First-principles data

interstitial H near the interface of nitrided SiO2 on Si0.75Ge0.25(110) strained to Si, 0.5 Å into the amorphous SiO2 from interface 1, bonded to 1 N at charge +1, bonded to 1 Si at charge -1, Fermi level at the VBM of Si0.75Ge0.25, against H2 molecules / HSE06 (remark: one site in one model; not checked against measurements) / formation energy (charge +1) -0.14 eV / formation energy (charge -1) 1.92 eV
aqueous-phase scission of the germanium–silicon bond in Ge(SiH₃)₂F-SiH₃ (a molecular model for SiGe) by the OH⁻ ion, microsolvated by 3 extra waters, 1 mol/L etchant, associative route / LC-ωPBE-D3(BJ)/SMD//B3LYP-D4 (remark: this method missed its lab check; no saddle was found, so a constrained structure stands in for it) / Gibbs energy of the second transition state relative to the separated reactants (Ge-Si breaks, 25 °C) 107.4 kJ/mol